1. a-InGaZnO4 (low density, 4.75 g/cc), Zn atom (bonded to 4 O; 3.82 Å from the defect) at an O vacancy (charge +2; the missing O was bonded to 1 In and 2 Ga; nearest metals In at 2.0 Å, Ga at 2.7 Å, Ga at 3.0 Å, Ga at 3.2 Å and Ga at 3.7 Å): HSE06 on r2SCAN geometries (remark: such values missed their lab check; a learned potential made the glass; includes a lasting rearrangement of the glass) quadrupole coupling C_Q of ⁶⁷Zn 32.3 MHz